{"formula": "BeO", "sg": "P42/mnm", "case": "neutral Be vacancy, 32-atom cell, Be-rich", "xc": "GGA-PBEsol", "E_form [eV]": 8.95}
{"formula": "phenacite-type germanium(IV) nitride", "case": "(0001) slab, film thickness 6.2 Å", "xc": "GGA-PBE", "calculated bandgap [eV]": 1.01}
{"formula": "tetragonal Sc2BC2", "sg": "I4/mmm, #139", "xc": "GGA-PBE", "ΔEf [eV per atom]": -0.64}
{"formula": "zinc-blende SiGe", "sg": "F-43m, #216", "case": "(110) slab, 21.5 Å thick hydrogen-passivated film", "xc": "LAK", "remark": "doubtful: it includes the strain energy of another functional's geometry", "E_surf with the bulk solid and H2 molecules as reference states [J/m^2]": 0.171}
{"formula": "orthorhombic Na4ZnCdS4", "sg": "I222, #23", "case": "(001) slab, film thickness 21.8 Å", "xc": "GGA-PBEsol", "calculated bandgap [eV]": 2.10}
{"formula": "monoclinic NbW2S6", "sg": "Cm, #8", "case": "ultrathin sheet, 2L", "xc": "GGA-PBE", "vacuum work function [eV]": 5.87}
{"formula": "monoclinic AgCuS2", "sg": "P2_1/c, #14", "case": "(010) slab, film thickness 9.3 Å", "xc": "GGA-PBE", "avg. NN distance rNN [angstrom]": 2.291, "height difference between the highest and lowest nuclei in the film [angstrom]": 7.930, "shortest nearest-neighbor distance [angstrom]": 2.190}
{"formula": "orthorhombic WMoN2", "sg": "Pnnm, #58", "case": "(100) slab, film thickness 9.8 Å", "xc": "GGA-PBEsol", "remark": "doubtful: it includes the strain energy of another functional's geometry", "surface energy γ [J/m^2]": 2.46}
{"formula": "rhombohedral AlInO3", "sg": "R3c, #161", "case": "neutral vacancy on the Al sublattice (V_Al), 40-site supercell", "xc": "DFT-LDA", "net spin magnetisation per cell [μB]": 2.992, "highest spin moment of any atom [μB]": 0.283}
{"formula": "hexagonal Re2C", "sg": "P6_3/mmc, #194", "case": "(10-10) slab, film thickness 5.0 Å", "xc": "GGA-PBE", "electronic DOS in a window of about ±0.2 eV centered on the Fermi energy [states/eV per atom]": 0.674}
{"formula": "TaNbAsP", "sg": "Imm2", "case": "(010) surface, 3.4 Å film", "xc": "PET-OMAD-S (machine-learned potential)", "surface energy γ [J/m^2]": 2.09}
{"formula": "monoclinic Ge2SSe", "sg": "P2_1/m, #11", "case": "ultrathin sheet, 3L", "xc": "HSE06@PBE", "EA [eV]": 3.36}
{"formula": "Al3V2As3", "sg": "R32", "case": "Mg substituting for Al, 8.33% Mg", "xc": "GGA-PBEsol", "electronic DOS in a window of about ±0.4 eV centered on the Fermi energy [states/eV per atom]": 0.626, "degree of spin polarisation around EF [%]": -7.21, "net spin magnetisation per cell [μB]": 9.712, "highest spin moment of any atom [μB]": 1.242}
{"formula": "ferroelectric LN", "sg": "R3c, #161", "case": "(11-20) slab, film thickness 5.1 Å", "xc": "GGA-PBEsol", "IP [eV]": 6.37}
{"formula": "LaCuSb2", "sg": "P4/nmm", "case": "(100) surface, 6.6 Å film", "xc": "GGA-PBE", "avg. NN distance rNN [angstrom]": 2.852, "height difference between the highest and lowest nuclei in the film [angstrom]": 4.887, "shortest nearest-neighbor distance [angstrom]": 2.564}
{"formula": "Ru (ruthenium metal)", "case": "film, in (001) orientation,, thickness of about 9 Å, with substitution of the outermost Ru by Ir", "xc": "GGA-PBEsol", "vacuum work function [eV]": 5.51}